First-principles data

Within r2SCAN, ordered Sc0.5Ga0.5N (space group P2/m) ((100) biaxial strain, ε = +2.4%) is found to have an energy relative to the unstrained cell of 15.72 meV/atom and a mean in-plane stress, positive in tension of 9.516 GPa. CsScS2 (space group P6_3/mmc) (uniaxial [1-100] strain of -1.5%) was studied in PBEsol, where its energy relative to the unstrained cell equals 1.372 meV/atom and its uniaxial stress, positive in tension equals -1.122 GPa. Mg2SeTe (space group R-3m) (-2.4% biaxial strain in the (0001) plane) was studied in WC, where its energy relative to the unstrained cell equals 9.687 meV/atom and its mean in-plane stress, positive in tension equals -2.865 GPa. YScIn2N4 (space group P4mm) (uniaxial [001] strain of -3%) was studied in PBEsol, where its energy relative to the unstrained cell equals 9.152 meV/atom and its uniaxial stress, positive in tension equals -8.026 GPa. In4Al3P6Sb (space group Cm) (strained +3% in shear between [001] and [010]) was studied in PET-OMAD-S (machine-learned potential), where its energy relative to the unstrained cell equals 2.588 meV/atom and its shear stress equals 1.149 GPa. Within PBEsol, Cs2ScAlTe4 (space group C2) ((001) biaxial strain, ε = +3%) is found to have an energy relative to the unstrained cell of 4.730 meV/atom and a mean in-plane stress, positive in tension of 0.566 GPa. Within SevenNet-0 (machine-learned potential), CdIn2SnO6 (space group R3) (uniaxial [1-100] strain of +1.5%) is found to have an energy relative to the unstrained cell of 1.318 meV/atom and a uniaxial stress, positive in tension of 2.095 GPa. Cr3N2 (space group R-3m) (uniaxial [1-100] strain of -2.4%) was studied in MACE-MPA-0 (machine-learned potential), where its energy relative to the unstrained cell equals 4.667 meV/atom and its uniaxial stress, positive in tension equals -7.302 GPa. MgZn5S4Se2 (space group P3m1) (under biaxial strain of +2% in the (0001) plane, other dimensions fixed) was studied in optPBE-vdW, where its energy relative to the unstrained cell equals 7.031 meV/atom and its mean in-plane stress, positive in tension equals 2.624 GPa. Al4NP3 (space group Amm2) ((001) biaxial strain, ε = -0.75%) was studied in GFN1-xTB (tight binding), where its energy relative to the unstrained cell equals 0.691 meV/atom and its mean in-plane stress, positive in tension equals -0.774 GPa. Within PBEsol+D3(BJ), Si4C3Ge (space group P-43m) (under biaxial strain of +3% in the (001) plane, other dimensions fixed) is found to have an energy relative to the unstrained cell of 24.31 meV/atom and a mean in-plane stress, positive in tension of 10.40 GPa. MgLa2Y (space group P4mm) ((001) biaxial strain, ε = +0.8%) was studied in MACE-MPA-0 (machine-learned potential), where its energy relative to the unstrained cell equals 0.329 meV/atom and its mean in-plane stress, positive in tension equals 0.209 GPa. zinc-blende CdTe (space group F-43m) (+4.5% uniaxial strain along [110]) was studied in Stillinger-Weber (force field), where its energy relative to the unstrained cell equals 10.92 meV/atom and its uniaxial stress, positive in tension equals 2.278 GPa. Within SevenNet-0+D3(BJ) (machine-learned potential), Ba2CdTeO6 (space group R-3) ((0001) biaxial strain, ε = +1.2%) is found to have an energy relative to the unstrained cell of 2.316 meV/atom and a mean in-plane stress, positive in tension of 2.064 GPa. NaCl-type MgSe ((001) biaxial strain, ε = -1%) was studied in WC, where its energy relative to the unstrained cell equals 1.945 meV/atom and its mean in-plane stress, positive in tension equals -1.519 GPa. LT-TiPtGe ((110) biaxial strain, ε = +1.5%) was studied in MACE-MPA-0 (machine-learned potential), where its energy relative to the unstrained cell equals 5.792 meV/atom and its mean in-plane stress, positive in tension equals 3.357 GPa.